Computed values

Fe_6 on OH-covered monoclinic HfO<sub>2</sub>(-111) (terminal OH: 2.3 nm⁻², bridging OH: 2.3 nm⁻²), lowest form found, unreacted with the surface; PBEsol (remark: the same calculation in r2SCAN+rVV10 missed its lab check; rests on an intact structure that is metastable against reacting with the surface); binding energy per atom against isolated adatoms (positive if bound): 1.53 eV; energy to detach one atom as an isolated adatom: 1.77 eV; energy per atom relative to the bulk metal: 1.98 eV; binding energy per atom against free atoms (positive if bound): 3.68 eV; energy to split into adsorbed clusters of 3 and 3 atoms: 2.32 eV
near-interface V_N in a pseudomorphic Al<sub>0.5</sub>Ga<sub>0.5</sub>N/GaN(0001) heterostructure, 0.9 Å into the GaN from interface 2, the N face, (000-1), of GaN against Al0.5Ga0.5N, at a site bonded to 1 Al + 3 Ga; TASK (remark: one site in one model; the same calculation in HSE06 missed its lab check); transition level above valence band of GaN (+3/+1): 0.05 eV; transition level above valence band of GaN (+1/0): 2.80 eV; transition level above valence band of GaN (0/-1): 2.96 eV
Mg/Ge co-doped rocksalt GaN with 4.17% Mg and 4.17% Ge on the cation sites, stress-free, one quasi-random Ga44Mg2Ge2N48 cell; PBEsol (remark: not checked against measurements); lattice constant a: 4.223 Å
zinc on the hafnium site near the interface of a-HfO<sub>2</sub> on a-InGaZn<sub>4</sub>O<sub>7</sub>, 1.0 Å into the amorphous HfO2 from interface 2, at a site bonded to 7 O; HSE06 (remark: one site in one model; shallow levels aren't counted; includes a wider rearrangement of the stack); stable charge with the Fermi level at the VBM of amorphous InGaZn4O7: 2 e; stable charge with the Fermi level at the CBM of amorphous InGaZn4O7: -2 e
dimer-reconstructed Si(100)-(2×1) surface with each dimer atom capped by one Cl, etch step Cl(g) → Cl (on its neighbour Si), with none of the surface's bonds parted (the first reaction of Cl• near the Si-Si back bond of (*Si)2(*SiCl)SiCl; doped with As; As in place of a subsurface Si, two bonds from the site), 1.18 nm² cell; rev-vdW-DF2//r2SCAN+rVV10 (remark: r2SCAN+rVV10 missed its lab check on barriers; a lower path may exist; another bond may react more easily; semilocal DFT tends to lower or remove radicals' barriers; the etchant has already bound at the start; the saddle may be that of another motion; without the halogen atom's spin-orbit coupling); transition-state energy (relative to the separated reactants): -2.67 eV
Ag (Fm-3m), free-standing 1.19 nm thick (111) film, 5 atomic layers, with 6.9 H atoms/nm² adsorbed in an ordered layer on the top face, 300 K, current along [10-1]; PBEsol on rescaled r2SCAN geometries (remark: not checked against measurements); ballistic conductance per width (Fermi level shifted by -0.2 eV): 9.49 G₀/nm; ballistic conductance per width (Fermi level shifted by -0.1 eV): 8.65 G₀/nm; ballistic conductance per width (Fermi level shifted by +0.1 eV): 8.42 G₀/nm; ballistic conductance per width (Fermi level shifted by +0.2 eV): 9.09 G₀/nm
lone Zr ad-atom on Pt(111); transition-state theory on RPBE with r2SCAN+rVV10's prefactor (remark: the same calculation in r2SCAN+rVV10 missed its lab check on barriers); rate per path of hopping in the easiest direction (25 °C): 3.1e+09 s⁻¹; rate per path of hopping in the easiest direction (100 °C): 1.2e+10 s⁻¹; rate per path of hopping in the easiest direction (250 °C): 5.9e+10 s⁻¹; rate per path of hopping in the easiest direction (400 °C): 1.4e+11 s⁻¹
a free-standing (-111) film of 6 cation layers cut from monoclinic (P21/c) HfO2, bare, doped with 2 Y for Hf and 1 O vacancy per 44 Å² cell, dopants in the second cation layer; one-shot HSE06 on r2SCAN+rVV10 orbitals and geometries (remark: not checked against measurements; includes a move of the O vacancy to the surface; the k-mesh can miss a band edge); ionisation energy (face near the dopants): 6.75 eV; ionisation energy (far face): 7.59 eV; electron affinity (face near the dopants): 1.62 eV; electron affinity (far face): 2.46 eV; theoretical band gap (counting any surface states): 5.13 eV
amorphous SiO<sub>2</sub> surface with 4.1 OH groups per nm², band of the bend of OH bonded to Si (the lower in wavenumber of 2 such; 2 modes per cell) at the reacting site after the step O-H* + SiMe3(OEt) → O-SiMe2(OEt)* + CH4, 1.5 nm² cell; r2SCAN+rVV10 (remark: such values missed their lab check in r2SCAN+rVV10; one small patch, and a learned potential made the glass; the product may have lower forms); harmonic wavenumber of the band's lowest mode: 1067 cm-1; harmonic wavenumber of the band's highest mode: 1081 cm-1; harmonic wavenumber (as seen by a field normal to the surface): 1070 cm-1; harmonic wavenumber (as seen by a field parallel to the surface): 1079 cm-1
beta-Ga<sub>2</sub>O<sub>3</sub>, lithium–nitrogen complex (Li<sub>Ga</sub>–N<sub>O</sub>), charge 0, spin 1/2, on the O site with 3 Ga at a mean 1.91 Å and the Ga site with 6 O at a mean 2.00 Å, about C1 symmetry, nucleus: O with 1 N at 1.36 Å and 1 Ga at 1.96 Å, 1.36 Å from the atom with the most spin; PBEsol on HSE06 geometries; isotropic ¹⁷O hyperfine coupling a: -13.3 MHz; axial ¹⁷O hyperfine coupling b (A∥ = a + 2b): -42.4 MHz; quadrupole coupling eQVzz/h of ¹⁷O: -10.4 MHz; net spin on the atom (in its Voronoi cell): 0.245 electrons
perovskite SrTiO<sub>3</sub> with 1 Sr replaced by Bi and 1 Ti by Sc in a supercell of 8 formula units, one quasi-random cell, stress-free, space group R3, pseudocubic axes a ≤ b ≤ c, single domain at 0 K and fixed strain; r2SCAN+rVV10 with PBEsol's Born charges and ε∞ (remark: this method missed its lab check; the cell is polar, so this may be a frozen ferroelectric's response; omits the quantum motion that keeps real SrTiO3 non-polar); lowest principal static permittivity: 42.8; middle principal static permittivity: 84.5; highest principal static permittivity: 84.5
thermal ALD cycle MoCl<sub>4</sub> → purge → Si<sub>2</sub>Cl<sub>6</sub> → purge → H<sub>2</sub> → purge for MoSi<sub>2</sub> on Si-terminated MoSi<sub>2</sub>(112) of the tetragonal phase, doses: 10 Pa for 2 s then 100 Pa for 10 s then 100 Pa for 10 s, with 5 s purges; a mean-field microkinetic model on optB88-vdW//rev-vdW-DF2 (worse than guessing on published processes) (remark: this model missed its lab check; some by-products' volatility is assumed; no growth of MoSi2, with solid MoCl2 favoured; that may be false, as this functional puts deposition too far uphill); net Mo growth per cycle (100 °C): 0.00 atoms/nm²; net Si growth per cycle (100 °C): 0.00 atoms/nm²
gaseous MeSO3H, name: methanesulfonic acid; G0W0@ωB97X-D3(BJ)//ωB97X-D3(BJ); binding energy of occupied level 7 (counted from the highest, with levels of like energy grouped): 16.3 eV; binding energy of occupied level 8 (counted from the highest, with levels of like energy grouped): 17.1 eV; binding energy of occupied level 9 (counted from the highest, with levels of like energy grouped): 17.5 eV; binding energy of occupied level 10 (counted from the highest, with levels of like energy grouped): 18.7 eV
gaseous HfF3(NH2), name: amidotrifluorohafnium; binary-encounter-Bethe (BEB) theory on G0W0 levels//ωB97X-D3(BJ) (remark: not checked against measurements); total electron-impact ionization cross section at 100 eV: 9.92 Å²; total electron-impact ionization cross section at 200 eV: 8.78 Å²; total electron-impact ionization cross section at 500 eV: 5.64 Å²; total electron-impact ionization cross section at 1000 eV: 3.55 Å²
short-circuited TiN(111)/Pca2_1-Hf<sub>0.5</sub>Zr<sub>0.5</sub>O<sub>2</sub>(001)/TiN(111) heterostructure with each electrode terminated by its Ti plane, 8 cation planes thick, ordered alloy, rock-salt TiN strained to fit the film, abrupt single-domain model, polarization counted from cubic fluorite, with 1 O added for each outermost cation at its top interface, polarized away from the top interface; RPBE on r2SCAN+rVV10 geometries (remark: the same calculation in HSE06 missed its lab check; the film became distorted at an interface); electron barrier (interface that the polarization points toward): 0.30 eV
amorphous In-Ga-Zn oxide (In:Ga:Zn = 5:1:3), O atom (bonded to 2 In and 2 Zn; 2.58 Å from the defect) at interstitial H (charge -1; as H on metal; nearest metals In at 1.8 Å, In at 2.0 Å, Zn at 2.5 Å, Zn at 2.7 Å and In at 2.9 Å); LAK on r2SCAN geometries (remark: such values missed their lab check; a learned potential made the glass; usually not the lowest form at this charge); quadrupole coupling C_Q of ¹⁷O: -2.13 MHz